First-principles data

| formula | space group | system | theory | defect formation energy [eV] |
|---|---|---|---|---|
| orthorhombic ZnCu₂SiSe₂Te₂ | Fmm2 | Te_Si×, 32-atom cell, from the pure elements | PBEsol | 1.72 |